- LaAgRuO4 (Pmc21): r²SCAN net magnetic moment 0.00 μB per atom
- Fe3Bi2O7 (P21, No. 4): r2SCAN+rVV10 net magnetic moment 0.00 μB per atom
- Pd4Ni3Mg (P4/mmm, No. 123): GGA-PBEsol (remark: the magnetic order is undecided) net magnetic moment 0.28 μB per atom
- TmPtScO5 (P1): r²SCAN (remark: 4f moments left out) net magnetic moment 0.00 μB per atom
- VRhS4 (Pc, No. 7): r2SCAN+rVV10 net magnetic moment 0.00 μB per atom
- SnBeAg2Se4 (I-4, No. 82): r2SCAN+rVV10 net magnetic moment 0.00 μB per atom
- WReFeB6 (Pnma): r²SCAN (remark: the magnetic order is undecided) net magnetic moment 0.00 μB per atom
- PtMgSc3P5 (P63mc, No. 186): r2SCAN+rVV10 net magnetic moment 0.00 μB per atom
- Al3Mn20C6 (Fm-3m, No. 225): r²SCAN net magnetic moment 0.00 μB per atom
- takedaite (Ca3B2O6): PBE0 net magnetic moment 0.00 μB per atom
- InGdO2 (Pmmn, No. 59): r²SCAN net magnetic moment 0.00 μB per atom
- Fe2CuTlSe2S2 (P2, No. 3): r²SCAN net magnetic moment 0.00 μB per atom